Computed values

Crystal & Symmetry & Theory & Rigidity modulus [GPa] & Modulus of elasticity in tension [GPa] & Poisson's ratio (μ) & ρ [g/cc] & B [GPa] & A^U \\
\hline
BMn$_{3}$ & No. 63 & r2SCAN meta-GGA & 117 & 261 & 0.11 & 6.77 & 112 & 0.47 \\
S$_{5}$SeSr$_{6}$ & No. 12 & r2SCAN+rVV10 & 35.1 & 86.2 & 0.23 & 3.82 & 52.9 & 0.58 \\
cryolite-type Cl$_{6}$Na$_{3}$Sc & - & r2SCAN meta-GGA & 12.5 & 32.1 & 0.28 & 2.31 & 24.3 & 0.48 \\
CuF$_{6}$Te & No. 2 & r2SCAN meta-GGA & 16.6 & 37.2 & 0.12 & 4.39 & 12.1 & 4.5 \\